Relaxed structures from a DFT study of Ga on Hf's site at the coherent twin boundary through the cations on (111) in HfN (Fm-3m)

They can include metastable forms and reference structures, such as a clean host or a free molecule. Learned potentials proposed many of the starting structures, and made any amorphous part.

A guest at one site (GaHf125N126), relaxed in r2SCAN:
252
Lattice="9.6 0 0 -4.8 8.3139 0 0 0 36.7369" pbc="T T T"
Ga 1.6 0.924 1.233
Hf 6.4 3.695 1.239
Hf 1.6 6.466 1.249
Hf 4.815 0.923 1.252
Hf 7.985 0.923 1.252
Hf -0.007 3.709 1.252
Hf 3.207 3.709 1.252
Hf -1.592 6.454 1.252
Hf 4.792 6.454 1.252
N 0.064 1.811 2.489
N 3.136 1.811 2.489
N 1.6 4.606 2.539
N -0.011 7.396 2.539
N 3.211 7.396 2.539
N -3.2 7.464 2.489
N 6.4 1.857 2.554
N -1.608 4.614 2.554
N 4.808 4.614 2.554
Hf 0.011 5.549 3.835
Hf 3.189 5.549 3.835
Hf 1.6 8.301 3.835
Hf 0.006 0.003 3.852
Hf 3.194 0.003 3.852
Hf 1.6 2.765 3.852
Hf 4.818 2.781 3.854
Hf 7.982 2.781 3.854
Hf 6.4 5.522 3.854
N 1.6 0.924 5.166
N 4.809 0.93 5.17
N 7.991 0.93 5.17
N -0.01 3.699 5.17
N 3.21 3.699 5.17
N 6.4 3.695 5.18
N -1.601 6.455 5.17
N 1.6 6.466 5.185
N 4.801 6.455 5.17
Hf 0.011 1.841 6.458
Hf 3.189 1.841 6.458
Hf 6.4 1.842 6.471
Hf -1.596 4.621 6.471
Hf 1.6 4.612 6.459
Hf 4.796 4.621 6.471
Hf -3.2 7.403 6.458
Hf -0.006 7.393 6.459
Hf 3.206 7.393 6.459
N -1.597 2.77 7.722
N 1.6 2.773 7.731
N 4.797 2.77 7.722
N -3.2 5.546 7.722
N 0.003 5.544 7.728
N 3.197 5.544 7.728
N -1.598 8.313 7.731
N 1.6 8.311 7.728
N 4.798 8.313 7.731
Hf 1.6 0.924 9.115
Hf 4.8 0.924 9.117
Hf 8 0.924 9.117
Hf 0 3.695 9.117
Hf 3.2 3.695 9.117
Hf 6.4 3.695 9.122
Hf -1.6 6.466 9.117
Hf 1.6 6.466 9.117
Hf 4.8 6.466 9.117
N 0 0 10.51
N 3.2 0 10.51
N 6.4 0 10.51
N -1.6 2.771 10.508
N 1.6 2.771 10.51
N 4.8 2.771 10.508
N -3.2 5.542 10.508
N 0 5.542 10.51
N 3.2 5.542 10.51
Hf 0 1.847 11.768
Hf 3.2 1.847 11.768
Hf 6.4 1.847 11.768
Hf -1.6 4.619 11.768
Hf 1.6 4.619 11.767
Hf 4.8 4.619 11.768
Hf -3.2 7.39 11.768
Hf 0 7.39 11.767
Hf 3.2 7.39 11.767
N 1.6 0.924 13.061
N 4.799 0.923 13.061
N 8.001 0.923 13.061
N 0.001 3.694 13.061
N 3.199 3.694 13.061
N 6.4 3.695 13.058
N -1.6 6.467 13.061
N 1.6 6.466 13.062
N 4.8 6.467 13.061
Hf 0 0 14.394
Hf 3.2 0 14.394
Hf 6.4 0.001 14.392
Hf 1.6 2.771 14.394
Hf 4.802 2.772 14.393
Hf 7.999 2.772 14.393
Hf -0.001 5.542 14.392
Hf 3.201 5.542 14.392
Hf 6.4 5.541 14.393
N -0.001 1.848 15.698
N 3.201 1.848 15.698
N 6.4 1.846 15.7
N -1.599 4.619 15.7
N 1.6 4.62 15.699
N 4.799 4.619 15.7
N -3.2 7.389 15.698
N 0.001 7.389 15.699
N 3.199 7.389 15.699
Hf 1.6 0.924 16.995
Hf 4.799 0.924 16.995
Hf 8.001 0.924 16.995
Hf 0 3.694 16.995
Hf 3.2 3.694 16.995
Hf 6.4 3.695 16.994
Hf -1.601 6.467 16.995
Hf 1.6 6.466 16.996
Hf 4.801 6.467 16.995
N 0 0 18.307
N 3.2 0 18.307
N 6.4 0 18.304
N -1.601 2.772 18.306
N 1.6 2.772 18.307
N 4.801 2.772 18.306
N -3.2 5.542 18.306
N 0 5.542 18.304
N 3.2 5.542 18.304
Hf 0 1.848 19.617
Hf 3.2 1.848 19.617
Hf 6.4 1.847 19.616
Hf -1.599 4.619 19.616
Hf 1.6 4.619 19.616
Hf 4.799 4.619 19.616
Hf -3.2 7.39 19.617
Hf 0.001 7.39 19.616
Hf 3.199 7.39 19.616
N 1.6 0.924 20.913
N 4.799 0.923 20.914
N 8.001 0.923 20.914
N 0.001 3.695 20.914
N 3.199 3.695 20.914
N 6.4 3.695 20.912
N -1.6 6.467 20.914
N 1.6 6.466 20.917
N 4.8 6.467 20.914
Hf 0.001 0 22.22
Hf 3.199 0 22.22
Hf 6.4 0.003 22.218
Hf -1.601 2.772 22.22
Hf 1.6 2.771 22.22
Hf 4.801 2.772 22.22
Hf -3.2 5.541 22.22
Hf -0.002 5.541 22.218
Hf 3.202 5.541 22.218
N 1.6 4.621 23.55
N 0.002 7.389 23.55
N 3.198 7.389 23.55
N 0 1.848 23.551
N 3.2 1.848 23.551
N 6.4 1.846 23.552
N -1.599 4.62 23.552
N 4.799 4.62 23.552
N -3.2 7.39 23.551
Hf 1.6 0.924 24.845
Hf 4.8 0.924 24.843
Hf 8 0.924 24.843
Hf 0 3.695 24.843
Hf 3.2 3.695 24.843
Hf 6.4 3.695 24.84
Hf -1.601 6.466 24.843
Hf 1.6 6.466 24.841
Hf 4.801 6.466 24.843
N 0 0 26.105
N 3.2 0 26.105
N -1.601 2.772 26.106
N 1.6 2.771 26.105
N 4.801 2.772 26.106
N -3.2 5.542 26.106
N 0.001 5.543 26.105
N 3.199 5.543 26.105
N 1.6 8.312 26.105
Hf -0.001 1.848 27.496
Hf 3.201 1.848 27.496
Hf 6.4 1.847 27.498
Hf -1.6 4.619 27.498
Hf 1.6 4.617 27.496
Hf 4.8 4.619 27.498
Hf -3.2 7.389 27.496
Hf -0.001 7.391 27.496
Hf 3.201 7.391 27.496
N 0.003 0.002 28.887
N 3.197 0.002 28.887
N 6.4 0.001 28.887
N -1.599 2.771 28.89
N 1.6 2.768 28.887
N 4.799 2.771 28.89
N -3.2 5.544 28.89
N -0.001 5.542 28.887
N 3.201 5.542 28.887
Hf 4.799 0.922 30.145
Hf 8.001 0.922 30.145
Hf 0.002 3.695 30.145
Hf 3.198 3.695 30.145
Hf 6.4 3.695 30.141
Hf -1.599 6.468 30.145
Hf 1.6 6.466 30.137
Hf 4.799 6.468 30.145
Hf 1.6 0.924 30.159
N -0.006 1.851 31.436
N 3.206 1.851 31.436
N 6.4 1.854 31.438
N -1.605 4.616 31.438
N 1.6 4.619 31.44
N 4.805 4.616 31.438
N -3.2 7.383 31.436
N 0 7.39 31.44
N 3.2 7.39 31.44
Hf 0.008 0.004 32.776
Hf 3.192 0.004 32.776
Hf 6.4 0.004 32.774
Hf -1.589 2.765 32.78
Hf 1.6 2.762 32.776
Hf 4.789 2.765 32.78
Hf -0.003 5.541 32.774
Hf 3.203 5.541 32.774
Hf -3.2 5.556 32.78
N 1.6 0.924 34.088
N 4.804 0.919 34.081
N 7.996 0.919 34.081
N 0.002 3.701 34.081
N 3.198 3.701 34.081
N 6.4 3.695 34.061
N -1.594 6.466 34.081
N 1.6 6.466 34.069
N 4.794 6.466 34.081
Hf -0.002 1.849 35.361
Hf 3.202 1.849 35.361
Hf 6.4 1.855 35.378
Hf -1.607 4.615 35.378
Hf 1.6 4.639 35.355
Hf 4.807 4.615 35.378
Hf -3.2 7.388 35.361
Hf 0.017 7.38 35.355
Hf 3.183 7.38 35.355
N 0.051 0.029 36.716
N 3.149 0.029 36.716
N 1.6 2.712 36.716
N -1.588 2.764 36.681
N 4.788 2.764 36.681
N 0.007 5.547 36.666
N 3.193 5.547 36.666
N -3.2 5.557 36.681
N 1.6 8.306 36.666
